DFT results

The (11-20) surface of TiV3C2P2 (P3m1) (4.6 Å film) was studied in v2-sregTM, where its calculated band-gap energy equals 0.0 eV.

Cr_Co in CoF₆Pt (R-3) (1 in 4) was studied in SCAN+rVV10, where its calculated energy gap between occupied and unoccupied states equals 0.000 eV.

A neutral Sc vacancy (next to 3 C) in Sc4Ga2CN (P-3m1) (32-atom cell) was studied in r2SCAN, where its average displacement of first-nearest-neighbor atoms away from the defect site equals 0.160 angstrom and its max. displacement of host atoms equals 0.276 angstrom.

Au₂MoNi (P4mm) was studied in PBEsol+DMFT, where its maximum PM-phase persistent d-shell moment equals 0.202 μ_B, its largest unscreened (instantaneous) d-shell local moment equals 1.807 μ_B and its quasiparticle mass renormalization equals 1.237.

Within HSE06, Cu₃Sn (P6₃/mmc) is found to have a density of states within about 0.4 eV of the Fermi energy of 0.235 states/eV per atom.

A (010)-oriented surface of CdPb₂S₂Se (P1) (8.4 Å film) was studied in HISS, where its calculated smallest direct gap equals 2.033 eV.

Within HSE06, Ag₄Nb₃O₁₂Ta (Im-3m) (remark: doubtful: the cell and its end members may not have kept one structure) is found to have an AgTaO₃–AgNbO₃ mixing energy (Pm-3m endmembers as reference) of 0.254 meV per atom.

Within PBEsol, V_Mg⁰ (next to 1 S and 3 Te) in Mg₂S₃TeZn₂ (P3m1) (32-atom cell, from the pure elements) is found to have an E_f of 2.0 eV.

Within PBEsol, a (110) film of Zr2AsN (about 8 Å thick ({100} on the underlying cubic axes)) is found to have a workfunction of 3.6 eV.

Within MACE-MPA-0 (machine-learned potential), Bi substituting for Si in SrSiO3 (Pm-3m) (1 in 8) is found to have a substitution energy E_sub of 4.7 eV.

Within PBEsol, Ge_Zn in zinc silicate (I-42d) (1 in 8) is found to have a substitution energy E_sub of 1.9 eV.

Within r2SCAN, a (001)-oriented surface of Hf₂Ta₃ (C2/m) (5.8 Å film) is found to have a surface energy σ of 2.4 J/m^2.

BaF₁₂Sn₂Sr (R-3m) was studied in mBEEF, where its enthalpy of formation equals -3.3 eV atom⁻¹.

Within PBEsol, a thin film exposing the (10-10) face of CaPbZn (about 12 Å thick, with In for the outermost Zn) is found to have a nearest-neighbor distance averaged over all atoms of 2.953 angstrom, a z_max − z_min of the atomic positions of 11.62 angstrom and a first-neighbor distance from a substitutional site to the film's host atoms of 3.127 angstrom.

V_Ag⁰ (site 3 of 3) in Ag₃Al₅ (P4mm) (32-atom cell) was studied in mTASK, where its density of states within about 0.4 eV of the Fermi energy equals 0.266 states/eV per atom.

Within r²SCAN+SOC, a (001)-oriented surface of HfScZr₂ (Pnma) (12.8 Å film) is found to have a workfunction of 3.2 eV.

Within LDA, a (100)-oriented surface of Cl₂Cs₂F₄Pt (I4/mmm) (10.4 Å film) (remark: doubtful: it includes the strain energy of another functional's geometry) is found to have a surface energy σ of 0.2 J/m^2.

F_O (1-fold site) in rubidium indium molybdate (P-3m1) (1 in 24) was studied in HSE06 (remark: doubtful: it includes the strain energy of another functional's geometry), where its substitution energy E_sub equals 0.1 eV.

Sc substituting for V in MgV2O6 (C2/m) (1 in 6) was studied in PBEsol+SOC (remark: doubtful), where its maximum on-site orbital magnetic moment (absolute value) equals 0.002 μ_B.

Mo_V (site 1 of 3) in AlV₅ (C2/m) (1 in 20) was studied in HSE06, where its density of states within about 0.4 eV of the Fermi energy equals 0.634 states/eV per atom.

Within mBEEF, a (11-20)-oriented surface of Ga₃InP₃Sb (P3m1) (10.1 Å film) is found to have a CBM depth below vacuum of 3.9 eV.

LiNa₅O₆ (R32) was studied in HSE06, where its electron effective mass m* equals 0.61 m0.

Within LDA, O_N (site 2 of 4) in GaN₈Sc₇ (C2/m) (1 in 24) (remark: doubtful: it includes the strain energy of another functional's geometry) is found to have a substitution energy E_sub of -3.3 eV.

CuIrS₂ (C2/m) was studied in HSE06, where its minimum interatomic distance equals 2.194 angstrom.